DFT results

According to HSE06, Ca2HgP2 in Pmmn has a calculated energy gap of 0.9 eV.